[r2SCAN] Rb3YTeO6 (space group R-3c): bulk modulus = 50 GPa
[r2SCAN] Bi2GeMoO8 (space group P2_1/m): bulk modulus = 32 GPa
[r2SCAN] TcGe2 (space group C2/m): bulk modulus = 153 GPa
[r2SCAN] Sc2TaRe3 (space group R-3m): bulk modulus = 209 GPa
[r2SCAN] Zr36Au17C18P (space group P-6m2): bulk modulus = 156 GPa
[r²SCAN+rVV10] HfNF (space group P4/mmm): bulk modulus = 209 GPa
[r²SCAN+rVV10] CsHfReN4 (space group Pna2_1): bulk modulus = 26 GPa
[r²SCAN+rVV10] Zn4Se3Br2 (space group I-4m2): bulk modulus = 33 GPa
[r2SCAN] ZrRuTe (space group Pnma): bulk modulus = 164 GPa
[r2SCAN] Ta2Pd2C (space group P-3m1): bulk modulus = 204 GPa
[r²SCAN+rVV10] V2W8Mo2O35 (space group P-1): bulk modulus = 150 GPa
[r²SCAN+rVV10] ZnIn3S4 (space group P3m1): bulk modulus = 36 GPa
[r2SCAN] La4Be61Si6 (space group P321): bulk modulus = 109 GPa
[r2SCAN] GdY7Si8O28 (space group P1): bulk modulus = 115 GPa
[r²SCAN+rVV10] Ba3Sc8In3S16 (space group R-3m): bulk modulus = 52 GPa
[r2SCAN] Hf6O11(CO3) (space group P-1): bulk modulus = 117 GPa